PET-OMat-S (machine-learned potential) predicts that Co2InBi2 (space group P21/m) has a volume of 20.7 Å³ per atom.

MS0 gives VRu2Ga (space group Pm-3m) a volume of 13.3 Å³ per atom.

DFT-PBEsol predicts that WFe₃Ni₄ (space group I4/mmm) has a volume of 11.1 Å³ per atom.

PET-OMAD-S+D3(BJ) (machine-learned potential) gives LiInGeS₄ (space group I4̄) a volume of 21.9 Å³ per atom.